Calculated properties

KErSnI$_6$ (P312)
functional: r2SCAN+rVV10
ab-plane effective electron mass: 2.4 mₑ
electron effective mass along [001]: 3.0 mₑ